{"compound": "alpha-MoO3", "space_group": "Pnma", "system": "interstitial W", "method": "r2SCAN+rVV10 with HSE06 band edges", "remark": "a lower state may be missing; spin-orbit coupling matters here, and is left out; less sure for a partly filled d or f shell; an unsure finite-size correction; the host's gap is unsure", "trap level Et − Ev (6+/5+) [eV]": 1.31, "trap depth Ec − Et (6+/5+) [eV]": 1.94}
{"compound": "MFM capacitor at 0 V (ferroelectric: Pca21 Hf0.5Zr0.5O2 (001), both electrodes: Si-terminated CoSi2 (001))", "system": "8 cation planes thick, ordered alloy, fluorite-type CoSi2 strained to fit the film, abrupt single-domain model, polarization counted from cubic fluorite, with 1 O added for each outermost cation at its top interface, polarized toward the top interface, planes counted from the interface that the polarization points away from", "method": "r2SCAN+rVV10", "remark": "not checked against measurements; the electrode is strained by up to 5.1%; an electrode reconstructed", "local density of states at the Fermi energy in cation plane 1 [per eV per cation]": 0.059, "local density of states at the Fermi energy in cation plane 2 [per eV per cation]": 0.0064, "local density of states at the Fermi energy in cation plane 3 [per eV per cation]": 0.00025, "local density of states at the Fermi energy in cation plane 4 [per eV per cation]": 2.1e-05, "local density of states at the Fermi energy in cation plane 5 [per eV per cation]": 8.7e-06, "local density of states at the Fermi energy in cation plane 6 [per eV per cation]": 9e-05}
{"compound": "RuSi", "space_group": "Pm-3m", "system": "Pd in solid solution, element-rich limits at μi = μi(pure element) or where a vacancy formation energy reaches zero, other compounds neglected", "method": "RPBE on r2SCAN geometries", "remark": "not checked against measurements", "equilibrium interstitial diffusion activation energy Q in the Ru-rich limit, measured from its lowest-energy site [eV]": 6.63, "equilibrium interstitial diffusion activation energy Q in the Si-rich limit, measured from its lowest-energy site [eV]": 7.10}
{"compound": "inward hopping of H atoms at the stepped (211) facet of Ir", "system": "H coverage 15.1 nm⁻² (11 per cell), least strongly bound atom, lowest-energy subsurface site at depth ≤ 2.15 Å → lowest-energy site at depth 2.15–4.3 Å, others stay on the surface", "method": "r2SCAN+rVV10 on rescaled rev-vdW-DF2 geometries", "remark": "not checked against measurements; not the effective barrier, as the route passes a lower minimum that would trap the atom", "energy of the saddle point relative to the starting site, without zero-point energy [eV]": 0.37}